Calculated properties

Within DFT (LDA), tetragonal Pd₅PtAs (P4/mmm) is found to have a computed band gap of 0.0 eV. Within PBEsol+DMFT, hexagonal MnScGe (P6̄2m) is found to have a computed band gap of 0.0 eV. Within hybrid DFT (HSE06), monoclinic B₂SbAs (Cm) is found to have a computed band gap of 1.3 eV. hexagonal Ga₂PdPtSc₂ (P6̄m2) was studied in DFT (LDA), where its computed band gap equals 0.0 eV.